Calculated properties

At the G0W0@ωB97X-D3(BJ)//ωB97X-D3(BJ) level, gaseous ZnCl(NEt2) (name: chloro(diethylamido)zinc) (remark: not checked against measurements) shows a vertical ionization energy from occupied level 14 (counted from the HOMO, degenerate levels as one) of 17.6 eV, a vertical ionization energy from occupied level 15 (counted from the HOMO, degenerate levels as one) of 19.7 eV, a vertical ionization energy from occupied level 16 (counted from the HOMO, degenerate levels as one) of 20.4 eV, a vertical ionization energy from occupied level 17 (counted from the HOMO, degenerate levels as one) of 23.1 eV, a vertical ionization energy from occupied level 18 (counted from the HOMO, degenerate levels as one) of 24.2 eV and a vertical ionization energy from occupied level 19 (counted from the HOMO, degenerate levels as one) of 24.7 eV.
At the G0W0@ωB97X-D3(BJ)//ωB97X-D3(BJ) level, gaseous SnCl3(OAc) (name: (acetato)trichlorotin) (remark: not checked against measurements) shows a vertical ionization energy from occupied level 14 (counted from the HOMO, degenerate levels as one) of 17.7 eV, a vertical ionization energy from occupied level 15 (counted from the HOMO, degenerate levels as one) of 19.9 eV, a vertical ionization energy from occupied level 16 (counted from the HOMO, degenerate levels as one) of 25.0 eV, a vertical ionization energy from occupied level 17 (counted from the HOMO, degenerate levels as one) of 25.3 eV, a vertical ionization energy from occupied level 18 (counted from the HOMO, degenerate levels as one) of 25.7 eV and a vertical ionization energy from occupied level 19 (counted from the HOMO, degenerate levels as one) of 31.5 eV.